Computed values

crystal & space group & system & functional & remark & result \\
\hline
Al₄As₃GaSb₂ & I4̄m2, No. 119 & - & GGA-PBEsol & without LO-TO splitting & maximum zone-center phonon frequency (no LO-TO splitting) 360 cm^-1 \\
Au₄Br₈Li₃Na & R3̄m, No. 166 & +2.4% biaxial strain in the (0001) plane & vdW-DF2 & - & energy difference ΔE with respect to the unstrained lattice 2.960 meV atom⁻¹; average in-plane stress (σxx + σyy)/2 (tensile > 0) 0.610 GPa \\
NbSbV₂ & Ama2, No. 40 & - & MS1 & doubtful: it includes the strain energy of another functional's geometry & enthalpy of formation -0.3 eV atom⁻¹ \\
Y4CGa2 & I4/mmm & - & r2SCAN meta-GGA & - & enthalpy of formation -0.6 eV atom⁻¹ \\